r2SCAN+rVV10 gives a Cl atom (bonded to Ti of the surface) of reacted PCl3 (split into Cl2P (on Ti) and Cl (on Ti)) on clean TiN(100) surface (coverage 0.86 per nm²) (remark: other products may be lower) a bond length between adsorbate Cl and surface Ti of 2.35 angstrom and a height h above the top non-H atom of the adsorbate-free slab of 2.4 angstrom.